DFT results

Mn dopant at an Si lattice site, 1/2⟨110⟩{001} Lomer edge dislocation, in Si in Fd-3m (Burgers vector 1/2⟨110⟩, line along ⟨110⟩, glide plane (001), core structure: 5/7 ring, one defect per 15.4 Å of line) was studied in HSE06 on r²SCAN geometries (remark: not checked against measurements; the crystal between the cell's cores is strongly sheared), where its thermodynamically stable defect charge state at the core, midgap Fermi level equals -1 e, its ground-state charge of the defect in bulk material away from the dislocation, EF at the middle of the band gap equals 0.00 e, its ε(-1/-2) − E_VBM,bulk at the core equals 0.80 eV, its ε(+1/0) − E_VBM in the bulk equals 0.26 eV, its ε(0/-1) − E_VBM in the bulk equals 0.61 eV and its ε(-1/-2) − E_VBM in the bulk equals 1.00 eV.